Calculations on Cu(NH2)⁺ formation from gas-phase CuF(NH2) (e⁻ + CuF(NH2) → Cu(NH2)⁺ + F + 2e⁻) with PBE0-D3(BJ)//ωB97X-D3(BJ) (remark: not checked against measurements; the double hybrid and the other functionals disagree) yield a thermochemical threshold at 0 K of 12.13 eV. Calculations on the gas-phase dissociative ionization e⁻ + ScFCl2 → ScCl2 + F⁺ + 2 e⁻ with ωB97M-V//ωB97X-D3(BJ) (remark: not checked against measurements) yield a thermochemical threshold at 0 K of 24.11 eV. With B2GP-PLYP-D3(BJ)//ωB97X-D3(BJ), we obtain for the gas-phase ion-pair formation e⁻ + RhF2Cl → RhFCl⁺ + F⁻ + e⁻ (remark: not checked against measurements; a ground state's spin is unsure) a thermochemical threshold at 0 K of 9.96 eV. Calculations on the gas-phase dissociative ionization e⁻ + MoEtCl → MoCl⁺ + C2H5 + 2 e⁻ with r2SCAN-D4//ωB97X-D3(BJ) (remark: not checked against measurements) yield a thermochemical threshold at 0 K of 10.68 eV. Calculations on ZrS⁺ formation from gas-phase ZrS2 (e⁻ + ZrS2 → ZrS⁺ + S + 2e⁻) with B2GP-PLYP-D3(BJ)//ωB97X-D3(BJ) (remark: not checked against measurements) yield a thermochemical threshold at 0 K of 12.02 eV. With r2SCAN-D4//ωB97X-D3(BJ), we obtain for the gas-phase dissociative electron attachment e⁻ + ZnCl(OiPr) → ZnCl⁻ + OiPr (remark: not checked against measurements) a thermochemical threshold at 0 K of 1.40 eV. With CCSD(T)//ωB97X-D3(BJ), we obtain for the gas-phase ion-pair formation e⁻ + GeH2Et2 → GeH2Et⁻ + C2H5⁺ + e⁻ (remark: not checked against measurements) a thermochemical threshold at 0 K of 9.86 eV. Calculations on the gas-phase dissociative ionization e⁻ + MoMeCl5 → MoCl5 + CH3⁺ + 2 e⁻ with PBE0-D3(BJ)//ωB97X-D3(BJ) (remark: not checked against measurements) yield a thermochemical threshold at 0 K of 10.39 eV. Calculations on the gas-phase ion-pair formation e⁻ + ZnCl(acac) → Zn(acac)⁺ + Cl⁻ + e⁻ (acac: acetylacetonato) with r2SCAN-D4//ωB97X-D3(BJ) (remark: not checked against measurements) yield a thermochemical threshold at 0 K of 7.91 eV. With r2SCAN-D4//ωB97X-D3(BJ), we obtain for dissociative electron ionisation of isolated Mo(C6H6) (products: Mo, C6H6⁺, 2 e⁻) (remark: not checked against measurements) a thermochemical threshold at 0 K of 9.71 eV. Calculations on ion-pair production in the gas phase (e + GeH2Br2 → GeHBr2⁺ + H⁻ + e) with PBE0-D3(BJ)//ωB97X-D3(BJ) (remark: not checked against measurements) yield a thermochemical threshold at 0 K of 10.56 eV. Calculations on the gas-phase dissociative ionization e⁻ + SOI2 → SOI + I⁺ + 2 e⁻ with ωB97M-V//ωB97X-D3(BJ) (remark: not checked against measurements) yield a thermochemical threshold at 0 K of 11.22 eV.